Calculated properties

crystal; symmetry; case; functional; remark; highest optical phonon frequency at Γ [cm^-1]
Br2 Ga1 I1; P1̄; at 2 GPa; r2SCAN+D3(BJ); without LO-TO splitting; 320
Mg4Zn2S4TeSe; Cm; +1.5% shear strain between [001] and [010]; PET-OMat-S (machine-learned potential); without LO-TO splitting; 339